First-principles data

zinc-blende InP in F-43m, interstitial Ni, neutral by r2SCAN meta-GGA => Ni–P distance to the 3 nearest P neighbors 2.34 Å, Ni–P stretching force constant for the 3 nearest P neighbors 1.5 eV/Å², Ni–In distance to the 3 nearest In neighbors 2.65 Å, Ni–In stretching force constant for the 3 nearest In neighbors 2.2 eV/Å²